Computed values

Crystal; Case; Method; Remark; Result
gas-phase electron-impact dissociative ionization e + HfHCl2 → HfCl2⁺ + H + 2e; -; ωB97M-V//ωB97X-D3(BJ); not checked against measurements; thermochemical threshold E_th(0 K) 10.58 eV
pristine Cu(111); "reaction [C4H9S]* + Zr(NMe2)4 → NMe2* + [C4H9S]Zr(NMe2)3* (Zr(NMe2)4 = tetrakis(dimethylamido)zirconium) at a full inhibitor layer of butanethiol (bound by BuSH → C4H9S* + ½ H2; 6.1 per nm²), in-plane cell area 1.48 nm², pressure of the gas 10 Pa"; transition-state theory on rev-vdW-DF2//r2SCAN+rVV10; "not checked against measurements; a higher saddle may lie on the way; a surface atom is drawn up, over an unknown barrier; an inhibitor lifts off the surface, over an unknown barrier; from a constrained structure, not a true saddle; with estimated vibrations"; log10 of the rate constant from the adsorbed state in s⁻¹ at 250 °C -13.4
clean Cu2O(111) surface; ordered monolayer of the thiol C12H23F3S (R-SH → RS* + H*, R = 12,12,12-trifluorododecyl, H* on a surface anion); BEEF-vdW on rev-vdW-DF2 geometries; "not checked against measurements; a non-stoichiometric surface may be more stable; a small difference, which magnifies errors; at one density or more, includes a rearrangement of the surface"; differential reaction energy per molecule from 2.15 to 3.23 molecules/nm² (negative = favorable) -2.5 eV
reaction Mo(CH2CHCH2)* + H* → Mo* + CH3CHCH2* on Mo(110); -; harmonic transition-state theory on RPBE//rev-vdW-DF2; -; "log10 k_fwd (s⁻¹ per site, unit coverages) at 200 °C 1.5; log10 k_fwd (s⁻¹ per site, unit coverages) at 300 °C 3.6; log10 k_fwd (s⁻¹ per site, unit coverages) at 400 °C 5.1; 300 °C reverse rate constant per site at unit coverages, log10(k/s⁻¹) 6.5"